compound; space group; case; method; volume change (at 18.7% shear strain) [%]; volume change (at 19.2% shear strain) [%]; volume change (at 19.7% shear strain) [%]; volume change (at 20.1% shear strain) [%]; volume change (at 21% shear strain) [%]
hexagonal Al3Ir; P63/mmc; Na3As-type, (11-20)[1-100] shear, other stress components relaxed; r2SCAN; 2.6; 2.8; 3.0; 3.7; 4.0